Mo2RuRh3Si2 [I4mm], -2.4% uniaxial strain along [110], other dimensions held; hybrid DFT (HSE06); calculated band gap E<sub>g</sub>: 0.00 eV
AgAl<sub>3</sub>Ti<sub>2</sub> [No. 65]; HISS; volume: 15.9 Å³/atom
Bi<sub>4</sub>ClI<sub>3</sub>S<sub>4</sub> [No. 156]; HSE06+D3(BJ); calculated band gap E<sub>g</sub>: 2.32 eV
BaRu2GeAs [I4mm]; PET-OMat-S (machine-learned potential); ΔE<sub>f</sub>: -0.54 eV per atom
As<sub>2</sub>B<sub>5</sub>Sb<sub>3</sub> [No. 44]; GAM; m<sub>e</sub>*: 0.32 m0
Au<sub>2</sub>In<sub>2</sub>Pd [No. 164]; DFT (r2SCAN); mass density: 11.83 g/cm³; mean nearest-neighbour distance: 2.755 Å; cell parameter a: 4.565 Å; c lattice constant: 5.679 Å; average nearest-neighbor distance at the 6-coordinate Pd site: 2.849 Å
Nb2V3Al [R-3m], +2.4% biaxial strain in the (11-20) plane, other dimensions held; PET-OMAD-S (machine-learned potential); frequency of the lowest Γ-point optical mode (negative values denote imaginary frequencies): 117.5 cm-1
ordered Mg<sub>0.5</sub>Cd<sub>0.5</sub>At<sub>2</sub> [No. 88]; PET-MAD-S 1.6+D3(BJ) (machine-learned potential); ΔE<sub>f</sub>: -0.85 eV per atom
K2LiScI5Br [Cm]; r2SCAN50 (remark: doubtful: it includes the strain energy of another functional's geometry); ΔH<sub>mix</sub> relative to K<sub>2</sub>LiScBr<sub>6</sub> (I4/m) and K<sub>2</sub>LiScI<sub>6</sub> (I4/m): 2.832 meV per atom
AlAu [No. 191]; hybrid DFT (HSE06); density of electronic states g(E) within roughly 0.2 eV on either side of the Fermi level: 0.305 states/eV per atom
BaSiF6 [R-3m], +1% uniaxial strain along [0001]; hybrid DFT (HSE06); average lateral strain: -0.221 %
wurtzite BeS [P63mc], +1.5% biaxial strain in the (11-20) plane; DFT-LDA; elastic strain energy: 4.174 meV per atom; average in-plane stress (σ<sub>xx</sub> + σ<sub>yy</sub>)/2 (tensile > 0): 3.347 GPa
antiperovskite Sr3SnO [Pm-3m]; DFT-LDA; frequency of the lowest Γ-point optical mode (negative values denote imaginary frequencies): 85.14 cm-1
Bi4Te4SeS [P2/m]; rVV10; volume: 33.4 Å³/atom
AgBTi [No. 63]; DFT (PBEsol); volume: 12.3 Å³/atom
Cl<sub>2</sub>La<sub>2</sub>OS<sub>3</sub>Sr<sub>2</sub> [No. 6]; DFT (PBEsol); volume: 35.8 Å³/atom
Ti3VC2N2 [P4mm]; SCAN; ΔE<sub>f</sub>: -1.40 eV per atom
CdF<sub>6</sub>ScTl [No. 149]; hybrid DFT (HSE06) (remark: without LO-TO splitting); highest phonon wavenumber at q = 0 (without LO–TO splitting): 479 cm-1
BiBr<sub>3</sub>Sr<sub>3</sub> [No. 221]; PET-MAD-S 1.6 (machine-learned potential); longitudinal sound speed in the polycrystalline material: 3.408 km s⁻¹; v<sub>t</sub> (polycrystal): 2.001 km s⁻¹; θ<sub>D</sub>^el: 195.9 K
YZn<sub>5</sub> [No. 191]; hybrid DFT (HSE06); calculated band gap E<sub>g</sub>: 0.00 eV
Al<sub>3</sub>Fe<sub>4</sub> [No. 139], +1.5% uniaxial strain along [001]; PET-OMat-S (machine-learned potential); elastic strain energy: 0.664 meV per atom; uniaxial stress σ (positive in tension): 1.098 GPa
Pb<sub>3</sub>S<sub>4</sub>Sr [No. 221]; LDA (VWN) (remark: doubtful: the gap is so narrow that the bands may be inverted); reciprocal of the direction-averaged inverse hole effective mass: 0.116 m0
CdHgTe<sub>6</sub>Zn<sub>4</sub> [No. 156]; DFT (PBEsol); θ<sub>D</sub>^el: 188.3 K
Ga<sub>2</sub>Hf [No. 63]; DFT (PBEsol); mass density: 10.11 g/cm³; mean nearest-neighbour distance: 2.715 Å; cell parameter a: 3.986 Å; b-axis length: 13.95 Å; c lattice constant: 3.756 Å; average nearest-neighbor distance at the 12-coordinate Hf site: 2.921 Å